DFT results

NH precursor or reactant on an unpassivated cubic TaN (100) surface, distorted, adsorbed as the whole molecule, 0.65 per square nanometre; rev-vdW-DF2 (remark: the thin slab distorts; the surface is metastable, as it has a lower form); shortest bond from adsorbate N to surface Ta: 1.78 Å